Simulation summary

Compound  Case  Functional  Mean separation of the defect's phosphorus atom from 3 neighbouring silicon atoms [Å]
4H-SiC  P on the C site paired with vanadium on the Si site, 4H polytype, charge state +2, C_3v symmetry  RPBE at r2SCAN's lattice  2.181